DFT results

monoclinic hafnium(IV) oxide, S_O–H_i, on the O site with 3 Hf neighbours at a mean 2.08 Å, net spin 0 μB at charge +3 and 1 μB at charge +2 by DD-r2SCAN + one-dimensional multiphonon theory with HSE06 coupling (remark: it has rearranged away from the named sites; a lower electronic state was found; one charge is never the lowest (negative U); the host also self-traps holes; other routes probably dominate; the repulsion is overstated; such values missed their lab check badly, and real capture can be far faster) -> direct MPE hole capture cross section at 300 K (initial charge +2) 9.4e-22 cm²
diamond cubic elemental silicon, Si_i, net spin 0 μB at charge 0 and 1 μB at charge -1 by HISS + one-dimensional multiphonon theory with HSE06 coupling (remark: such values missed their lab check badly, and real capture can be far faster) -> direct multiphonon-emission cross section for conduction-band electron capture at 300 K, q = 0 1.7e-14 cm²
wurtzite gallium mononitride, F_i–H_i, net spin 1 μB at charge +1 and 0 μB at charge 0, in a metastable form at charge 0 by r2SCAN + one-dimensional multiphonon theory with HSE06 coupling (remark: the same atoms are lower as another defect; one charge would lose its carrier to a band; other routes probably dominate; such values missed their lab check badly, and real capture can be far faster) -> direct multiphonon-emission cross section for conduction-band electron capture at 300 K, q = +1 4.8e-17 cm²
baddeleyite (zirconium(IV) oxide), C_O, on the O site with 3 Zr neighbours at a mean 2.09 Å, net spin 1 μB at charge +5 and 0 μB at charge +4, in a metastable form at charge +4 by HISS + one-dimensional multiphonon theory with HSE06 coupling (remark: it has rearranged away from the named sites; one charge is never the lowest (negative U); other routes probably dominate; such values missed their lab check badly, and real capture can be far faster) -> direct multiphonon-emission cross section for conduction-band electron capture at 300 K, q = +5 7.8e-16 cm²
wurtzite zinc monoxide (space group P63mc, hexagonal), As_O, net spin 1 μB at charge +4 and 0 μB at charge +3 by HSE06 + one-dimensional multiphonon theory (remark: it has rearranged away from the named sites; one charge is never the lowest (negative U); the same atoms are lower as another defect; an unsure charge correction; from an extrapolated curve; other routes probably dominate; such values missed their lab check badly, and real capture can be far faster) -> direct multiphonon-emission cross section for conduction-band electron capture at 300 K, q = +4 3.3e-18 cm², direct multiphonon-emission cross section for conduction-band electron capture at 150 K, q = +4 3.4e-19 cm², direct multiphonon-emission cross section for conduction-band electron capture at 450 K, q = +4 1.8e-17 cm², nonradiative electron capture coefficient at 300 K, direct multiphonon emission, for a center initially in charge state +4 7.7e-11 cm³/s, thermal activation energy of σn near 300 K, electron capture at q = +4 0.11 eV
InGaZnO4 (space group P2/m), Li on Zn's site next to N on O's site, with its cations ordered, on the O site with 2 Ga + 2 Zn neighbours at a mean 2.03 Å, net spin 1 μB at charge +3 and 2 μB at charge +2, in a metastable form at charge +3 by HISS + one-dimensional multiphonon theory with HSE06 coupling (remark: it has rearranged away from the named sites; one charge is never the lowest (negative U); other routes probably dominate; such values missed their lab check badly, and real capture can be far faster) -> direct multiphonon-emission cross section for conduction-band electron capture at 300 K, q = +3 6.1e-22 cm²
ordered Hf0.5Zr0.5O2 (space group Pc, monoclinic), v_O–v_Zr, on the O site with 2 Hf + 1 Zr neighbours at a mean 2.11 Å, net spin 1 μB at charge +1 and 0 μB at charge 0, in a metastable form at charge 0 by r2SCAN + one-dimensional multiphonon theory with HSE06 coupling (remark: other routes probably dominate; such values missed their lab check badly, and real capture can be far faster) -> direct multiphonon-emission cross section for conduction-band electron capture at 300 K, q = +1 1.8e-23 cm²
α-quartz SiO2 (space group P3221), B on Si's site next to P on Si's site, net spin 1 μB at charge -1 and 0 μB at charge -2, in a metastable form at charge -1 by r2SCAN + one-dimensional multiphonon theory with HSE06 coupling (remark: one charge is never the lowest (negative U); the pair isn't bound at some charges; one vibration describes it poorly; other routes probably dominate; such values missed their lab check badly, and real capture can be far faster) -> direct MPE hole capture cross section at 300 K (initial charge -2) 2.6e-22 cm²